Computed values

With DFT-r2SCAN, we obtain for substitutional zinc on the rhodium site in intermetallic RhAl (space group Pm-3m, no. 221) a net Bader charge of zinc of -0.52 e, a local magnetic moment on Zn of 0 Bohr magnetons, a relaxation volume ΔV_rel of 2.5 Å^3, a minimum Zn-Al distance of 2.61 angstrom and a minimum Zn-Rh distance of 2.97 angstrom.
With optB88-vdW//rev-vdW-DF2, we obtain for an adlayer of atomic Ni on Ni/Si-terminated NiSi(010) (axes b < a < c) (1.16 nm² surface supercell) (remark: not checked against measurements; the surface itself rearranges; at best metastable in rev-vdW-DF2; lies above a mixture of thinner and denser layers in rev-vdW-DF2; may be far too high, as forms that rebuild the surface were set aside) an average formation energy per adsorbate with respect to solid Ni, 20.8 adsorbates/nm² of 0.04 eV.
Calculations on the reaction N-GaMe2* + N2H4 → N-GaMe(NHNH2)* + CH4 (co-reactant's ligand exchange; following N-H* + GaMe3 → N-GaMe2* + CH4; the grafted Ga is bonded to one N and one NH2 of the surface) on NH2/NH-terminated β-Si3N4(0001) (6.0 and 6.0 nm⁻², respectively) (1.50 nm² surface cell) with r²SCAN+rVV10 (remark: not checked against measurements) yield a reactant adsorption energy (negative if bound) of -0.58 eV, an E_rxn (non-interacting reactants to non-interacting products) of -0.67 eV, a reaction energy from separated reactants to separated products at the most favorable site found of -1.16 eV, a pre-desorption reaction energy E_rxn (vs. separated reactants) of -0.85 eV and a desorption energy of the gas-phase product of 0.18 eV.
Calculations on an O atom (bonded to 2 In and 2 Zn; 3.54 Å from the defect) (the lower in coupling of 2 such) at an O vacancy holding two H (charge +2; as one H on metal and a hydroxyl; the missing O was bonded to 4 In; nearest metals In at 2.1 Å, In at 2.3 Å, In at 2.3 Å, In at 2.7 Å and Zn at 3.7 Å) in amorphous InZnO_x (In/Zn = 2/1) with HSE06 on r²SCAN geometries (remark: such values missed their lab check; a learned potential made the glass) yield a ¹⁷O NMR quadrupolar coupling parameter C_Q of -2.19 MHz.
With DFT-PBEsol, we obtain for P42/nmc-phase ZrO2 with 3.12% O-site vacancies left uncompensated (Zr32O62 cell, energetically most favorable orientation of this phase when held to the polar phase's (111) plane at +2% equibiaxial strain) (remark: the same calculation in r2SCAN+rVV10 missed its lab check; the tetragonal cell has distorted in this method) an energy difference from the polar Pca2_1 film, E − E_film(Pca2_1) of 13.8 meV per formula unit.
Calculations on CHC-precovered Rh(211) (3.7 CHC per nm²) with adsorbed C2 (1.07 nm² surface supercell) with rev-vdW-DF2 yield a q_ads (Bader) of -0.63 e, a work function change upon adsorption, ΔΦ of 0.17 eV and a highest harmonic vibrational frequency of the adsorbate of 1284 cm-1.
Calculations on Sc on Hf's site next to Ta on Hf's site in HfO2 (space group Pca21) (charge -1, spin 1/2, about C1 symmetry, nucleus: Hf with 7 O at 2.04 to 2.23 Å, 3.45 Å from the atom with the most spin) with PBEsol on HSE06 geometries (remark: the electron may be partly the host's own) yield an atomic spin population (Voronoi partitioning) of 0.013 electrons.
With DD-PBE0 on HSE06 geometries, we obtain for interstitial gold in 4H-SiC (4H polytype, charge +2, spin 1/2, about Cs symmetry, nucleus: C with 3 Si at 1.83 to 1.84 Å and 1 Au at 2.10 Å, with the most spin) an isotropic HFCC for ¹³C of 24.3 MHz, an axial component b of the carbon-13 hyperfine tensor (A∥ = a + 2b) of 31.7 MHz and an atomic spin population (Voronoi partitioning) of 0.331 electrons.